We ran vdW-DF-C09 on lanthanum chromium oxide (Imma, #74) and found that its calculated band gap is 1.3 eV. When LaCrO3 (orthorhombic, Pnma) is measured, the optical gap is 3.4 eV (optical measurement).
We ran HSE06 on Cd4S3Se (Pc) and found that its calculated band gap is 2.0 eV.
When BeZn2SeTe2 (P3m1) is calculated with PBEsol+D3(BJ), the calculated band gap is 0.9 eV.
We ran HSE06 on Rb4Te3Se (Pm, #6) (under biaxial strain of +3% in the (001) plane) and found that its calculated band gap is 1.8 eV.
When MgHg2ZnTe4 (P-4m2, #115) (+1% uniaxial deformation along [001]) is calculated with OFR2, the calculated band gap is 0.5 eV.
When VReFe4 (F-43m, #216) (ε_biax = +2% in the (001) plane, all other strains zero) is calculated with PBEsol, the calculated band gap is 0.0 eV.
We ran r2SCAN on MgHgSn2P4 (I-4, #82) and found that its calculated band gap is 1.0 eV.
We ran PBEsol on Ba3SrTa2O9 (P63/m) (at 3 GPa) and found that its calculated band gap is 4.1 eV.
We ran HSE06 on SrOs2O6 (P63/mcm, #193) and found that its calculated band gap is 0.3 eV.
When TaV3Co4Ge4 (Cm, #8) is calculated with HSE06, the calculated band gap is 0.0 eV.
When HfCo2Sn (Fm-3m) (on the lattice of TiCo2Sn) is calculated with PBEsol, the calculated band gap is 0.0 eV.
When BaP2O4H4 (Ccce) is calculated with GW (G0W0@PBEsol), the calculated band gap is 7.5 eV.
When SrAgGe3 (I4mm) is calculated with HSE06, the calculated band gap is 0.0 eV.
When RuFe3Al4 (P4/mmm) is calculated with HSE06 (remark: doubtful: it relaxed to a cell whose proportions differ from the given one's by over 8%), the calculated band gap is 0.0 eV.
We ran HSEsol on corundum-type Mg4Ta2O9 (P-3c1, #165) (ε_biax = +2% in the (11-20) plane, all other strains zero) and found that its calculated band gap is 5.8 eV.
We ran PBEsol on Ti6C3N2 (C2/m, #12) (under biaxial strain of -3% in the (010) plane) and found that its calculated band gap is 0.0 eV.